crystal	symmetry	theory	result
Li4O6PbSn	C2	HSE06	theoretical minimum direct energy gap 3.84 eV; theoretical fundamental gap including spin–orbit effects 3.67 eV; theoretical minimum direct band gap with spin-orbit coupling 3.85 eV
CaCuW2O8	P-1	r2SCAN+U	average Bader volume per Ca atom 12.1 Å3; average Bader volume per Cu atom 10.9 Å3; average Bader volume per W atom 9.0 Å3; average Bader volume per O atom 13.8 Å3